Computed values

According to PBE, ordered Ba₀.₅Sr₀.₅HfO₃ (Pmm2) (ε_biax = +2% in the (100) plane) (remark: doubtful) has a CBM effective mass of 0.56 m_0.
According to PBE, PbNdZnTaO₆ (F4̄3m) (at 5 gigapascals) has a net magnetization of 0.30 Bohr magnetons per atom.
At the LDA level, ordered MnS₀.₅Se₀.₅ (C2/m) (-0.8% strain applied along the [001] axis) shows a largest local spin magnetic moment μ_spin of 3.847 μB and an orientationally averaged effective hole mass (harmonic average) of 0.213 m_0.
According to PBEsol, a free-standing 2D crystal of ordered In₀.₅Ga₀.₅Se (remark: doubtful) has an E_vac − E_CBM of 4.20 eV.
At the HSE06@PBE level, SrPbPI (Pmm2) shows a theoretical minimum direct energy gap of 1.694 eV.
At the r2SCAN level, HfWTi₂Si₄ (Pm) (ε_biax = +1% in the (010) plane) shows a DOS within ~0.2 eV of EF of 0.474 states/eV per atom, a strain energy per atom of 2.459 meV per atom and an avg. in-plane stress (+ = tension) of 2.670 GPa.
According to PBE, InH₂F (P4/mmm) has a ΔHf of -0.61 eV atom⁻¹.
At the PBEsol level, ZrTa₃Si₄ (Pmm2) (at 4.5 gigapascals) shows a longest Ta bond length in the first coordination shell of 2.944 Å and a change in cell volume of -3.959 %.
At the PBE level, TiSi2O6 (C222) (-1.6% uniaxial strain along [010]) shows a cell volume per atom of 15.9 A^3/atom.
According to PBEsol, GeSn3Si2N8 (C2) (+1.5% biaxial strain in the (001) plane) has a CBM effective mass of 0.20 m_0.
At the PBE level, SrAl₂NbO₆ (R32) shows a cell volume per atom of 10.5 A^3/atom.
At the PBE level, Ba₂RuSnO₆ (Fm3̄m) shows a DOS within ~0.2 eV of EF of 0.454 states/eV per atom, a spin polarization near the Fermi level of -87.35 % and a largest local spin magnetic moment μ_spin of 1.521 μB.
According to PBE, Sr₂ZrNbO₆ (P4/mmm) has a theoretical E_gap of 0.00 eV.
According to PBEsol, FeIr₂Sn₃ (Cmmm) has a DOS within ~0.2 eV of EF of 0.853 states/eV per atom, a spin polarization near the Fermi level of -63.32 % and a largest local spin magnetic moment μ_spin of 1.669 μB.
According to PBE+D2, Mo4Se3Te5 (Pm) (-3% biaxial strain in the (001) plane, other dimensions held) (remark: doubtful) has a CBM effective mass of 0.43 m_0.
According to SCAN, Hf₃CN (R3̄) has a DOS within ~0.2 eV of EF of 0.622 states/eV per atom.